Simulation summary

adsorbate-free Ta(110), surface Ta atom (bonded to H and 10 Ta, and to Si of the adsorbate; level with the adsorbate-free surface's top heavy atom; one of 3 alike) beside reacted SiH4 (split into SiH (on Ta) and 3 × H (on Ta)), adsorbate coverage of 0.81 per nm² by RPBE ΔSCF on r2SCAN+rVV10 geometries (remark: its lab check passed, but had no case like this; other products may be lower) -> core-level Ta 4f7/2 binding energy (from the Fermi level, calibrated to one measured line) 21.80 eV, core-level Ta 4f7/2 binding-energy shift (relative to the substrate's own line) 0.23 eV
distorted, bare (100) slab of cubic TaN, surface Ta atom (bonded to 5 N, and to Zn and C of the adsorbate; 0.6 Å below the adsorbate-free surface's top heavy atom; one of 2 alike) beside intact adsorbed ZnEt2, adsorbate coverage of 0.65 per nm² by r2SCAN ΔSCF on r2SCAN+rVV10 geometries (remark: its lab check passed, but had no case like this; the thin slab distorts; the surface is metastable, as it has a lower form; the slab is probably too thin, so it may be 0.4 eV off; its calibration, in a metal, may not carry over) -> core-level Ta 4f7/2 binding energy (from the Fermi level, calibrated to one measured line) 23.86 eV